Calculated properties

TiVSi4 (Amm2), (010) surface, 3.5 Å film; DFT (PBEsol); mean density of states in a window of roughly ±0.2 eV centred on E$_F$: 1.238 states/eV per atom
TiMoW₂Fe₈ (P3m1, no. 156); DFT (PBEsol) (remark: doubtful: it includes the strain energy of another functional's geometry); E$_f$: -0.04 eV per atom